Calculated properties

zinc metasilicate in Ibam, vanadium on the Zn site, 1 in 8 / DFT (PBEsol) (remark: doubtful: the moment doesn't fit the electron count, so bands are partly filled on this k-mesh) / net magnetic moment of the simulation cell (spin only) 2.889 Bohr magnetons / largest on-site spin moment 2.107 Bohr magnetons
Na₂AuSn₃ in P6₃/mmc, W_Na (6-fold site), 1 in 8 / HSE06 hybrid DFT (remark: doubtful: the moment doesn't fit the electron count, so bands are partly filled on this k-mesh) / calculated electronic gap between occupied and empty levels 0.000 eV / net magnetic moment of the simulation cell (spin only) 2.25 Bohr magnetons / largest on-site spin moment 1.914 Bohr magnetons
AlBAs2 in P-4m2, (100) surface, 9.1 Å film / r²SCAN+D3(BJ)-ATM / E_vac − E_CBM 4.56 eV
Mg₄PdAl, film with its surfaces parallel to the (100) planes, about 10 Å thick / rev-vdW-DF2 / work function 3.67 eV
PtGeS in Pca21, (100) surface, 5.9 Å film / r2SCAN meta-GGA / surface formation energy 0.66 J m⁻²
(112̄0) Sr₂CN₂F₂ surface in P3̄m1, 10.0 Å film / r²SCAN+D4 / ionisation energy 4.06 eV
SrPb2Se3 in C2/m / MACE-MPA-0 (machine-learned potential) / cell volume per atom 30.7 Å³ per atom
Pd2TeSeI4 in Pm / MS-B86bl / mean density of states in a window of roughly ±0.4 eV centred on E_F 0.226 states/eV per atom